With PBEsol, we obtain for Li2CaMgCl6 [R3] a reciprocal of the direction-averaged inverse hole effective mass of 1.206 m_e, a G_Hill of 15.90 GPa, an isotropic Young's modulus in the Voigt–Reuss–Hill (VRH) scheme of 41.10 GPa, an elastic stiffness constant C11 of 53.24 GPa, an elastic stiffness constant C12 of 22.99 GPa and an elastic stiffness constant C13 of 22.33 GPa.

With PBEsol, we obtain for CsLiHgSe2 [I-4m2] a reciprocal of the direction-averaged inverse hole effective mass of 0.333 m_e, a G_Hill of 14.53 GPa, an isotropic Young's modulus in the Voigt–Reuss–Hill (VRH) scheme of 36.47 GPa, an elastic stiffness constant C11 of 54.96 GPa and an elastic stiffness constant C12 of 9.95 GPa.

With LDA, we obtain for gallium niobate [I-4] (remark: doubtful) a reciprocal of the direction-averaged inverse hole effective mass of 3.718 m_e.

With PBEsol, we obtain for LaGaSe2 [R-3m] a reciprocal of the direction-averaged inverse hole effective mass of 0.261 m_e, a G_Hill of 21.52 GPa, an isotropic Young's modulus in the Voigt–Reuss–Hill (VRH) scheme of 54.80 GPa, an elastic stiffness constant C11 of 69.56 GPa and an elastic stiffness constant C12 of 22.15 GPa.

With optB88-vdW, we obtain for Li2LaRhO4 [P2/m] a reciprocal of the direction-averaged inverse hole effective mass of 3.602 m_e.

With PBEsol, we obtain for ScInN2 [R-3m] a reciprocal of the direction-averaged inverse hole effective mass of 0.399 m_e, a G_Hill of 110.1 GPa, an isotropic Young's modulus in the Voigt–Reuss–Hill (VRH) scheme of 278.2 GPa, an elastic stiffness constant C11 of 386.7 GPa and an elastic stiffness constant C12 of 114.5 GPa.

With r²SCAN+SOC, we obtain for Cs2NaLiZn2Se4 [C222] a reciprocal of the direction-averaged inverse hole effective mass of 0.652 m_e.

With TASK, we obtain for Ga2AlPSb2 [Imm2] a reciprocal of the direction-averaged inverse hole effective mass of 0.182 m_e.

With r²SCAN+D3(BJ), we obtain for Sc2BrCl5 [P1] a reciprocal of the direction-averaged inverse hole effective mass of 2.061 m_e, a highest Gamma-point phonon wavenumber of the calculated cell of 351.9 1/cm and an alloy formation enthalpy from the R-3 parent compounds ScBr3 and ScCl3 of 1.967 meV/atom.

With r2SCAN, we obtain for Al3AsSb2 [P3m1] a reciprocal of the direction-averaged inverse hole effective mass of 0.219 m_e, a G_Hill of 35.33 GPa, an isotropic Young's modulus in the Voigt–Reuss–Hill (VRH) scheme of 88.73 GPa, an elastic stiffness constant C11 of 112.5 GPa and an elastic stiffness constant C12 of 36.25 GPa.

With PBEsol, we obtain for ScGaAu2O6 [P2/m] a reciprocal of the direction-averaged inverse hole effective mass of 2.716 m_e, a G_Hill of 61.49 GPa, an isotropic Young's modulus in the Voigt–Reuss–Hill (VRH) scheme of 163.5 GPa, a highest Gamma-point phonon wavenumber of the calculated cell of 783.6 1/cm, an alloy formation enthalpy from the Cmmm parent compounds ScAuO3 and GaAuO3 of 11.96 meV/atom and a Poisson's ratio (Voigt–Reuss–Hill average) of 0.330.

With EV93, we obtain for BaBe2As2 [I4/mmm] a reciprocal of the direction-averaged inverse hole effective mass of 0.178 m_e.